First-principles data

Within r²SCAN, TiNiGe half-Heusler is found to have a bulk modulus B0 of 160 GPa.

Within r²SCAN, Be7SiN6 (P42/nnm, tetragonal) is found to have a bulk modulus B0 of 220 GPa.

Zr2VCo (Pnma) was studied in r²SCAN, where its bulk modulus B0 equals 107 GPa.

Within r²SCAN, Rb4CaP (P-3m1) is found to have a bulk modulus B0 of 5 GPa.

MgW3O8 (P-1, triclinic) was studied in r²SCAN, where its bulk modulus B0 equals 217 GPa.

Sr3MgO (Pm-3m, cubic) was studied in r²SCAN+rVV10, where its bulk modulus B0 equals 35 GPa.

TlYSiO4 (Pnma, orthorhombic) was studied in r²SCAN, where its bulk modulus B0 equals 107 GPa.

Pb2Ta2O7 (Cmc21) was studied in r²SCAN, where its bulk modulus B0 equals 104 GPa.

Be9Sb2SiTe8 (P-4m2, tetragonal) was studied in r²SCAN+rVV10, where its bulk modulus B0 equals 61 GPa.

Within r²SCAN, BeSiB2N4 (I-42m, tetragonal) is found to have a bulk modulus B0 of 307 GPa.

V3Cr3C (Fd-3m, cubic) was studied in r²SCAN, where its bulk modulus B0 equals 258 GPa.

Within r²SCAN, Li2Cu4GeSi (P4/mmm, tetragonal) is found to have a bulk modulus B0 of 108 GPa.

Within r²SCAN+rVV10, Cd2AsI (P-4m2) is found to have a bulk modulus B0 of 37 GPa.

Within r²SCAN+U, LiFe2Rh3O8 (R-3m, rhombohedral) is found to have a bulk modulus B0 of 187 GPa.

MnTiGeO5 (P-1, triclinic) was studied in r²SCAN+U, where its bulk modulus B0 equals 136 GPa.

Sc5HfN5 (C2/m, monoclinic) was studied in r²SCAN, where its bulk modulus B0 equals 193 GPa.